Relaxed structures from a DFT study of Cr at the Σ5 (210)[001] symmetric tilt grain boundary in fcc Cu

They can include metastable forms and reference structures, such as a clean host or a free molecule. Learned potentials proposed many of the starting structures, and made any amorphous part.

A slab (CrCu179, net moment 4.7 μB), relaxed in r2SCAN with the first 30 atoms held:
180
Lattice="10.727 0 0 3.5757 7.9954 0 0 0 36.25" pbc="T T F"
Cu 2.678 0.809 16.051
Cu 6.254 0.809 16.051
Cu 9.829 0.809 16.051
Cu 4.466 4.806 16.051
Cu 8.042 4.806 16.051
Cu 11.617 4.806 16.051
Cu 4.466 2.399 16.594
Cu 8.042 2.399 16.594
Cu 11.617 2.399 16.594
Cu 6.254 6.396 16.594
Cu 9.829 6.396 16.594
Cu 13.405 6.396 16.594
Cu 2.678 3.949 17.728
Cu 6.254 3.949 17.728
Cu 9.829 3.949 17.728
Cu 4.466 7.947 17.728
Cu 8.042 7.947 17.728
Cu 11.617 7.947 17.728
Cu 4.466 2.401 18.861
Cu 8.042 2.401 18.861
Cu 11.617 2.401 18.861
Cu 6.254 6.399 18.861
Cu 9.829 6.399 18.861
Cu 13.405 6.399 18.861
Cu 2.678 0.811 19.405
Cu 6.254 0.811 19.405
Cu 9.829 0.811 19.405
Cu 4.466 4.809 19.405
Cu 8.042 4.809 19.405
Cu 11.617 4.809 19.405
Cr 2.674 0.068 5.451
Cu 0.839 1.621 6.481
Cu 4.51 1.624 6.481
Cu 8.038 1.617 6.492
Cu 2.666 5.604 6.475
Cu 6.253 5.625 6.465
Cu 9.834 5.611 6.479
Cu 2.674 3.179 7.116
Cu 4.434 7.194 7.131
Cu 8.066 7.2 7.131
Cu 6.267 3.21 7.17
Cu 9.811 3.208 7.169
Cu 11.616 7.192 7.165
Cu 2.674 0.812 7.939
Cu 6.267 0.786 7.93
Cu 9.811 0.785 7.931
Cu 4.46 4.775 7.897
Cu 8.039 4.798 7.916
Cu 11.617 4.77 7.902
Cu 4.472 2.426 8.772
Cu 8.04 2.424 8.774
Cu 11.605 2.424 8.774
Cu 6.247 6.418 8.769
Cu 9.831 6.413 8.764
Cu 13.402 6.409 8.761
Cu 2.675 4.002 9.541
Cu 0.883 0.013 9.553
Cu 4.466 0.013 9.552
Cu 8.041 0.01 9.568
Cu 6.252 4.021 9.554
Cu 9.828 4.014 9.564
Cu 2.677 1.605 10.348
Cu 4.461 5.6 10.342
Cu 8.041 5.606 10.348
Cu 11.619 5.597 10.348
Cu 6.254 1.608 10.356
Cu 9.826 1.607 10.358
Cu 4.465 3.206 11.161
Cu 8.039 3.208 11.161
Cu 11.618 3.206 11.164
Cu 6.251 7.203 11.16
Cu 9.828 7.202 11.157
Cu 13.406 7.201 11.156
Cu 2.678 4.804 11.946
Cu 6.251 4.808 11.949
Cu 0.89 0.809 11.951
Cu 4.464 0.809 11.951
Cu 8.041 0.81 11.955
Cu 9.829 4.807 11.953
Cu 2.678 2.415 12.756
Cu 6.252 2.417 12.759
Cu 9.828 2.417 12.759
Cu 4.464 6.412 12.753
Cu 8.04 6.413 12.754
Cu 11.617 6.412 12.753
Cu 2.676 0.016 13.568
Cu 6.252 0.016 13.564
Cu 9.83 0.017 13.565
Cu 4.465 4.015 13.566
Cu 8.039 4.015 13.567
Cu 11.617 4.015 13.567
Cu 0.89 1.601 14.326
Cu 4.465 1.601 14.326
Cu 8.04 1.601 14.327
Cu 2.677 5.598 14.323
Cu 6.253 5.598 14.325
Cu 9.829 5.599 14.325
Cu 2.679 3.24 15.162
Cu 6.254 3.241 15.164
Cu 9.83 3.241 15.162
Cu 4.466 7.237 15.161
Cu 8.042 7.237 15.16
Cu 11.617 7.237 15.161
Cu 2.677 3.24 20.294
Cu 6.254 3.239 20.296
Cu 9.83 3.24 20.295
Cu 4.466 7.239 20.293
Cu 8.042 7.238 20.293
Cu 11.617 7.239 20.294
Cu 0.89 1.602 21.133
Cu 4.464 1.601 21.133
Cu 8.042 1.602 21.134
Cu 2.677 5.6 21.131
Cu 6.253 5.599 21.131
Cu 9.829 5.6 21.133
Cu 2.677 0.018 21.887
Cu 6.251 0.018 21.886
Cu 9.828 0.018 21.886
Cu 4.463 4.015 21.884
Cu 8.041 4.015 21.885
Cu 11.616 4.016 21.886
Cu 2.675 2.417 22.704
Cu 6.25 2.415 22.705
Cu 9.829 2.416 22.705
Cu 4.465 6.416 22.7
Cu 8.038 6.414 22.701
Cu 11.615 6.417 22.702
Cu 0.891 0.81 23.509
Cu 4.461 0.809 23.508
Cu 8.039 0.81 23.509
Cu 2.678 4.81 23.504
Cu 6.251 4.805 23.503
Cu 9.826 4.807 23.506
Cu 4.462 3.21 24.292
Cu 8.038 3.208 24.291
Cu 11.617 3.211 24.294
Cu 6.252 7.206 24.296
Cu 9.823 7.208 24.292
Cu 13.407 7.21 24.293
Cu 2.676 1.604 25.11
Cu 6.245 1.606 25.106
Cu 9.832 1.606 25.106
Cu 4.468 5.607 25.099
Cu 8.034 5.603 25.102
Cu 11.614 5.608 25.097
Cu 0.896 0.006 25.909
Cu 4.453 0.006 25.91
Cu 8.038 0.006 25.904
Cu 2.677 4.007 25.899
Cu 6.247 4 25.903
Cu 9.826 4.001 25.902
Cu 4.449 2.413 26.695
Cu 8.037 2.415 26.69
Cu 11.625 2.414 26.693
Cu 6.249 6.424 26.706
Cu 9.821 6.413 26.687
Cu 13.405 6.416 26.687
Cu 6.244 0.814 27.487
Cu 9.832 0.819 27.487
Cu 4.457 4.823 27.483
Cu 8.038 4.82 27.485
Cu 11.614 4.821 27.48
Cu 2.671 0.792 27.557
Cu 2.671 3.182 28.336
Cu 6.25 3.175 28.338
Cu 9.824 3.195 28.336
Cu 4.492 7.198 28.35
Cu 8.005 7.195 28.349
Cu 11.614 7.176 28.327
Cu 6.246 5.573 29.041
Cu 0.873 1.613 29.061
Cu 4.466 1.603 29.059
Cu 8.041 1.606 29.079
Cu 2.687 5.608 29.078
Cu 9.813 5.611 29.08
Cu 6.263 0.019 29.748
Cu 9.812 0.017 29.749
Cu 4.457 4.012 29.758
Cu 8.036 4.019 29.762
Cu 11.616 4.032 29.756

A slab (Cu180), relaxed in r2SCAN with the first 30 atoms held:
180
Lattice="10.727 0 0 3.5757 7.9954 0 0 0 36.25" pbc="T T F"
Cu 2.678 0.809 16.051
Cu 6.254 0.809 16.051
Cu 9.829 0.809 16.051
Cu 4.466 4.806 16.051
Cu 8.042 4.806 16.051
Cu 11.617 4.806 16.051
Cu 4.466 2.399 16.594
Cu 8.042 2.399 16.594
Cu 11.617 2.399 16.594
Cu 6.254 6.396 16.594
Cu 9.829 6.396 16.594
Cu 13.405 6.396 16.594
Cu 2.678 3.949 17.728
Cu 6.254 3.949 17.728
Cu 9.829 3.949 17.728
Cu 4.466 7.947 17.728
Cu 8.042 7.947 17.728
Cu 11.617 7.947 17.728
Cu 4.466 2.401 18.861
Cu 8.042 2.401 18.861
Cu 11.617 2.401 18.861
Cu 6.254 6.399 18.861
Cu 9.829 6.399 18.861
Cu 13.405 6.399 18.861
Cu 2.678 0.811 19.405
Cu 6.254 0.811 19.405
Cu 9.829 0.811 19.405
Cu 4.466 4.809 19.405
Cu 8.042 4.809 19.405
Cu 11.617 4.809 19.405
Cu 2.675 0.029 5.749
Cu 6.25 5.643 6.449
Cu 0.893 1.601 6.466
Cu 4.457 1.605 6.464
Cu 8.035 1.629 6.487
Cu 2.654 5.61 6.477
Cu 9.846 5.601 6.477
Cu 2.673 3.203 7.145
Cu 4.428 7.191 7.137
Cu 8.075 7.19 7.134
Cu 6.242 3.211 7.153
Cu 9.834 3.196 7.158
Cu 11.61 7.205 7.163
Cu 6.253 0.797 7.917
Cu 9.82 0.792 7.915
Cu 4.462 4.786 7.898
Cu 8.037 4.785 7.897
Cu 11.614 4.78 7.914
Cu 2.676 0.825 7.992
Cu 4.474 2.43 8.766
Cu 8.038 2.426 8.762
Cu 11.603 2.425 8.77
Cu 6.251 6.412 8.77
Cu 9.826 6.418 8.758
Cu 13.401 6.417 8.76
Cu 6.253 4.02 9.549
Cu 0.88 0.013 9.559
Cu 4.471 0.015 9.557
Cu 8.038 0.016 9.56
Cu 2.675 4.008 9.551
Cu 9.824 4.016 9.558
Cu 4.461 5.602 10.343
Cu 8.043 5.606 10.344
Cu 11.615 5.602 10.347
Cu 2.677 1.611 10.358
Cu 6.255 1.61 10.353
Cu 9.823 1.608 10.354
Cu 4.468 3.209 11.159
Cu 8.039 3.209 11.156
Cu 11.614 3.208 11.162
Cu 6.252 7.206 11.158
Cu 9.829 7.204 11.155
Cu 13.402 7.203 11.156
Cu 2.677 4.806 11.947
Cu 6.253 4.811 11.946
Cu 0.887 0.812 11.952
Cu 4.466 0.812 11.952
Cu 8.04 0.811 11.953
Cu 9.827 4.809 11.951
Cu 2.678 2.418 12.756
Cu 6.253 2.419 12.758
Cu 9.826 2.418 12.757
Cu 4.464 6.414 12.751
Cu 8.04 6.415 12.752
Cu 11.616 6.413 12.754
Cu 2.676 0.018 13.567
Cu 6.253 0.017 13.564
Cu 9.829 0.017 13.565
Cu 4.466 4.016 13.565
Cu 8.039 4.016 13.564
Cu 11.616 4.016 13.567
Cu 0.889 1.602 14.326
Cu 4.466 1.602 14.326
Cu 8.04 1.601 14.327
Cu 2.678 5.599 14.323
Cu 6.253 5.6 14.324
Cu 9.827 5.6 14.325
Cu 2.679 3.241 15.161
Cu 6.254 3.242 15.164
Cu 9.829 3.241 15.162
Cu 4.466 7.237 15.161
Cu 8.041 7.238 15.16
Cu 11.617 7.237 15.161
Cu 2.677 3.239 20.294
Cu 6.254 3.238 20.296
Cu 9.83 3.239 20.295
Cu 4.466 7.239 20.293
Cu 8.042 7.238 20.293
Cu 11.617 7.238 20.294
Cu 0.89 1.6 21.133
Cu 4.464 1.6 21.133
Cu 8.042 1.601 21.134
Cu 2.677 5.599 21.131
Cu 6.253 5.597 21.131
Cu 9.829 5.598 21.133
Cu 2.677 0.016 21.887
Cu 6.251 0.016 21.885
Cu 9.828 0.016 21.886
Cu 4.463 4.013 21.883
Cu 8.041 4.013 21.885
Cu 11.616 4.014 21.886
Cu 2.675 2.415 22.704
Cu 6.25 2.412 22.704
Cu 9.829 2.414 22.705
Cu 4.465 6.414 22.7
Cu 8.038 6.412 22.701
Cu 11.615 6.415 22.702
Cu 0.891 0.807 23.509
Cu 4.461 0.806 23.508
Cu 8.039 0.807 23.509
Cu 2.678 4.808 23.504
Cu 6.251 4.802 23.503
Cu 9.826 4.805 23.506
Cu 4.462 3.206 24.291
Cu 8.038 3.205 24.29
Cu 11.617 3.208 24.294
Cu 6.252 7.203 24.295
Cu 9.823 7.205 24.292
Cu 13.407 7.206 24.292
Cu 2.676 1.601 25.109
Cu 6.244 1.602 25.105
Cu 9.832 1.603 25.106
Cu 4.468 5.603 25.098
Cu 8.034 5.6 25.102
Cu 11.614 5.604 25.096
Cu 0.896 0.003 25.909
Cu 4.452 0.002 25.91
Cu 8.038 0.002 25.904
Cu 2.677 4.004 25.898
Cu 6.247 3.996 25.902
Cu 9.826 3.997 25.902
Cu 4.449 2.409 26.695
Cu 8.037 2.411 26.689
Cu 11.625 2.41 26.693
Cu 6.249 6.42 26.706
Cu 9.821 6.41 26.687
Cu 13.405 6.412 26.687
Cu 6.244 0.81 27.486
Cu 9.832 0.815 27.486
Cu 4.457 4.818 27.483
Cu 8.038 4.815 27.485
Cu 11.614 4.817 27.479
Cu 2.671 0.788 27.556
Cu 2.671 3.177 28.335
Cu 6.25 3.171 28.338
Cu 9.824 3.191 28.336
Cu 4.492 7.194 28.349
Cu 8.004 7.191 28.349
Cu 11.613 7.171 28.326
Cu 6.245 5.569 29.041
Cu 0.873 1.609 29.06
Cu 4.466 1.599 29.058
Cu 8.041 1.602 29.078
Cu 2.687 5.604 29.077
Cu 9.813 5.607 29.08
Cu 6.263 0.015 29.748
Cu 9.812 0.013 29.748
Cu 4.457 4.008 29.757
Cu 8.036 4.015 29.761
Cu 11.616 4.027 29.756
